DFT results

Sr3CaPd4Ag4 [No. 25] by PET-OMat-S (machine-learned potential) → bulk modulus B 64 GPa